formula & symmetry & case & method & result \\
\hline
LaNiSb2 & P4/nmm & (101) surface, ending in Sb over NiSb & r²SCAN & tensile surface stress averaged over directions 1.3 N/m \\
AgBF$_4$ & Pnma & (100)-oriented surface, terminated by F over 2 F (out of 3 F), B, F (out of 3 F), Ag and F & r²SCAN & surface energy 0.39 J/m² \\
NbOF$_3$ & Cmcm & interstitial O, Δμ at the growth limit of lowest defect ΔH$_f$ & r2SCAN+rVV10 with HSE06 band edges & formation energy with Fermi level in mid gap 2.78 eV \\
Zr$_2$Sc$_6$N & C2/c & (100)-oriented surface, terminated by Sc$_3$Zr over N & r²SCAN & surface energy 1.37 J/m² \\